Sr3P2 (I-42d) / Boltzmann equation in r2SCAN / wave-like tunneling fraction of the lattice thermal conductivity at 300 K from the Boltzmann transport equation with r2SCAN: 26.03 % / κ_L anisotropy (max/min) at 300 K from the r²SCAN phonon BTE: 1.04 / lattice contribution to the thermal conductivity along the least conducting axis at 300 K, calculated by solving the BTE with the r²SCAN functional: 1.17 W/mK / average frequency-normalised phonon linewidth at 300 K (Boltzmann transport, r2SCAN): 2.91 % / directionally averaged lattice thermal conductivity κ_L at 300 K from the r2SCAN phonon BTE: 1.18 W/mK
tetragonal PrNi4As2 (P42/mnm) / r2SCAN / incompressibility: 150 GPa
monoclinic BeSnAsP (Cc) / r2SCAN / heat of formation: -0.27 eV/atom
orthorhombic PrMgGa3 (Cmcm) / r2SCAN / intrinsic resistivity at 300 K: 38.8 μΩ·cm